AuCu₅Zn₂ (Pbam, no. 55), neutral missing Cu atom (v_Cu) (site 2 of 3), 32-atom simulation cell; r²SCAN; near-Fermi-level density of states (DOS, window half-width ≈ 0.4 eV) 0.280 states/eV per atom
TaNbCN (P3m1, no. 156), Sb incorporated on the Ta sublattice (Sb_Ta) (next to 6 C), sublattice concentration 1/12; r²SCAN+rVV10; near-Fermi-level density of states (DOS, window half-width ≈ 0.4 eV) 0.362 states/eV per atom
CoPt2Ni9 (P-3m1); r²SCAN+rVV10; E_f -0.1 eV atom⁻¹
Ni₉Ga₃BC₂ (P3̄m1, no. 164); EV93; near-Fermi-level density of states (DOS, window half-width ≈ 0.4 eV) 0.546 states/eV per atom
(112̄0) Ru₂BiO₆ surface (P3̄1m, no. 162), thickness t = 5.2 Å; PBEsol; surface energy σ 1.1 J/m²
V2MoSe6 (P-1), W substituting for Mo, 1 in 4; PET-OMAD-S (machine-learned potential) (remark: doubtful: it includes the strain energy of another functional's geometry); substitution energy E_sub 0.5 eV
(101̄0) ZrAuIn surface (P6̄2m, no. 189), thickness t = 12.4 Å; HSE06 (remark: doubtful: it includes the strain energy of another functional's geometry); surface energy σ 1.6 J/m²
(100) IrCo₅Ni surface (I4mm, no. 107), thickness t = 6.3 Å; r²SCAN; work function 4.5 eV
In₄GaAl₃Sb₈ (Fmm2, no. 42), neutral In-on-Al antisite (In_Al) (site 1 of 2), vs. pure elements, 32 atoms/cell; vdW-DF-cx (remark: doubtful: it includes the strain energy of another functional's geometry); energy of formation 0.2 eV
Ni₂Cu₃Al₅ (Cm, no. 8); PBEsol; volume per atom 13 Å^3/atom
PtSbAs (P2₁3, no. 198); HSE06; theoretical minimum direct energy gap 0.820 eV; harmonic average of the effective mass of holes over crystal directions 0.169 m0
ZrTiGeSi₃ (C222₁, no. 20), neutral Zr-on-Ge antisite (Zr_Ge), 36-atom simulation cell; AM05; near-Fermi-level density of states (DOS, window half-width ≈ 0.4 eV) 0.421 states/eV per atom
HfZrSn₆S₁₆ (Cm, no. 8); r²SCAN+D3(BJ); mass per unit volume 4.513 g/cm3; mean nearest-neighbour (NN) spacing 2.560 Å; a 47.92 Å; b lattice parameter 3.660 Å; cell parameter along the c axis 6.328 Å; cell angle beta (conventional cell) 97.59 deg
SiO₂ (P2₁, no. 4), Pd incorporated on the Si sublattice (Pd_Si) (site 2 of 2), sublattice concentration 1/16; r²SCAN; total spin magnetic moment of the cell 2 μ_B; largest on-site spin moment 0.855 μ_B
(112̄0) Ca₂Zn₂SiGe surface (P6̄m2, no. 187), thickness t = 6.3 Å; MGGAC; near-Fermi-level density of states (DOS, window half-width ≈ 0.2 eV) 0.276 states/eV per atom
Y10Sn3As3 (P-62m); SOGGA11; near-Fermi-level density of states (DOS, window half-width ≈ 0.4 eV) 0.725 states/eV per atom